DFT results

Compound, Symmetry, System, Theory, Remark, Result, measured
KCl (potassium chloride), -, "film with its surfaces parallel to the (110) planes, t ≈ 11 Å, outermost K atoms replaced with Rb", GGA-PBE, -, calculated VBM–CBM gap 4.25 eV, -
NiPd3Ge2Si2, Pm, -, GGA-PBEsol, -, ρ 8.260 g cm⁻³; mean distance to the closest neighbouring atom 2.401 Å; lattice parameter along the a axis 5.524 Å; cell parameter along the b axis 3.480 Å; c-axis length 6.059 Å; angle β between the conventional lattice vectors a and c 90.01 deg, -
NiAs-type chromium monotelluride, P6₃/mmc, "(112̄0)-oriented surface, 8.1 Å slab", GGA-PBE, -, D(E) averaged from about 0.4 eV below to about 0.4 eV above EF 0.495 states/eV per atom; spin polarisation near the Fermi level 61.23 %; max. atomic spin moment ms 4.399 Bohr magnetons, -
CuTlSe2, I-42d, "(110) surface, 8.3 Å film", DFT-LDA, -, electron affinity 4.86 eV, -
calcite-type nickel(II) carbonate, -, "neutral nickel monovacancy, calculated in a cell of 30 atoms", GGA-PBE, -, net μ_spin per cell 0.001 Bohr magnetons; max. atomic spin moment ms 1.582 Bohr magnetons, -
tetragonal MgNb₂O₆ (magnesium niobate), P4̄2₁m, "substitutional iridium on the niobium site (site 1 of 2), 1 in every 8 substituted", GGA-PBEsol, -, lattice parameter along the a axis 4.694 Å; c-axis length 9.325 Å; average distance from the dopant site to its 6 nearest neighbors 1.965 Å; volumetric strain based on volume per atom -0.657 %, -
beta-tin(IV) nitride, -, -, r2SCAN+rVV10, -, calculated VBM–CBM gap 0.49 eV, "Sn3N4 (γ, spinel, Fd-3m): band gap 1.55 eV"
rhombohedral InAlO₃, R3c, "(112̄0)-oriented surface, 10.3 Å slab", HSE06@PBE, -, electron affinity 4.41 eV, -
Ni3Al4, C2/m, -, GGA-PBE, -, min. internuclear distance 2.401 Å, -
tetragonal BVS₄, I4̄, -, GGA-PBEsol, -, formation energy from the elements -0.43 eV atom⁻¹, -
orthorhombic BiSrBa, Imm2, "(100)-oriented surface, 5.1 Å slab", PBE+D3, doubtful: it includes the strain energy of another functional's geometry, specific surface energy 0.59 J m⁻², -
monoclinic Nb6C5, C2/m, "(110) surface, 13.6 Å film", GGA-PBE, -, mean distance to the closest neighbouring atom 2.109 Å; extent of the slab's atomic coordinates along the surface normal 12.58 Å; min. internuclear distance 2.030 Å, -
cubic Co (cobalt), Fm3̄m, "(111)-oriented surface, 10.0 Å slab", GGA-PBE, -, net magnetic moment μ 1.67 Bohr magnetons per atom, -
TaGeSi, P3212, -, GGA-PBE, doubtful: it includes the strain energy of another functional's geometry, formation energy from the elements -0.32 eV atom⁻¹, -
cubic Hg₄Te₃Se, P4̄3m, -, r2SCANh, -, calculated VBM–CBM gap 0.30 eV, -
tetragonal Zn₂SeTe, P4̄m2, "neutral tellurium monovacancy, calculated in a cell of 32 atoms", GGA-PBEsol, -, "avg. 1NN radial relaxation around the defect (+ outward, − inward) -0.155 Å; greatest distance moved by any host atom 0.828 Å", -
trigonal Hf₂ThO₆, P3̄1m, "neutral hafnium self-interstitial, calculated in a cell of 27 atoms", r2SCAN meta-GGA, -, net μ_spin per cell 2 Bohr magnetons, -
GeSi5C6, P3m1, "B substituting for C (site 5 of 6), 1 in 24", GGA-PBEsol, -, lattice parameter along the a axis 3.110 Å; c-axis length 15.33 Å; average distance from the dopant site to its 4 nearest neighbors 1.952 Å; volumetric strain based on volume per atom 0.902 %, -
tetragonal Zn₅V₄, I4/mmm, "substitutional indium on the zinc site (8-fold site), 10% In substitution", GGA-PBEsol, "doubtful: the average over energy may be far from the value at the Fermi level itself, and can even change the other way", D(E) averaged from about 0.4 eV below to about 0.4 eV above EF 0.609 states/eV per atom, -
anatase HfO2, I41/amd, "(001) surface, 13.2 Å film", GGA-PBE, -, ionization potential (IP) 5.90 eV, -
tetragonal HfZrO₄ (HZO), I4̄m2, "substitutional fluorine on the oxygen site (next to 1 Hf and 2 Zr), 25% F substitution", PW91, "doubtful: the moment doesn't fit the electron count, so bands are partly filled on this k-mesh", net μ_spin per cell 0.845 Bohr magnetons; max. atomic spin moment ms 0.587 Bohr magnetons, -
Hf2SnSiO8, I-4m2, -, GGA-PBE, -, formation energy from the elements -2.69 eV atom⁻¹, -
orthorhombic GaInSTe, Pmn2₁, -, GGA-PBEsol, -, V/N 25.1 A^3/atom, -
cubic RbCsGeF₆, F4̄3m, "(110)-oriented surface, 6.4 Å slab", GGA-PBE, -, specific surface energy 0.12 J m⁻², -
SnGeTe₂Se₂, -, two-dimensional crystal, GGA-PBE, doubtful: the cell and its end members may not have kept one structure, mixing enthalpy ΔH_mix with respect to SnGeSe₄ and SnGeTe₄ in the same 2D structure 31.42 meV/atom, -
rhombohedral perovskite lanthanum chromium oxide, -, -, GGA-PBE, -, max. atomic spin moment ms 2.606 Bohr magnetons, "LaCrO3 (Pnma): ordered moment 2.45 μB (for Cr, 4.2 K)"
cubic Na3SbSe4, I-43m, -, GGA-PBE, doubtful, one-third of the trace of the high-frequency dielectric tensor 6.014; long-wavelength index of refraction (isotropic average) 2.452, -
monoclinic Hf₂GeSi₃, C2, -, GGA-PBEsol, -, V/N 16.1 A^3/atom, -
rhombohedral InSc₃N₄, R3̄m, "neutral indium monovacancy, 32-atom simulation cell, with respect to the elemental phases", SevenNet-0 (machine-learned potential), -, ΔEf 2.66 eV, -
orthorhombic MgSeO₄ (magnesium selenate), Cmcm, -, PBE+D3, -, calculated VBM–CBM gap 2.90 eV, -
Ge2Bi2Te5, Cm, -, GGA-PBE, doubtful, calculated VBM–CBM gap 0.31 eV, -
TiHfTe₃Se, -, two-dimensional crystal, SevenNet-0 (machine-learned potential), -, mixing enthalpy ΔH_mix with respect to HfTiSe₄ and HfTiTe₄ in the same 2D structure 0.248 meV/atom, -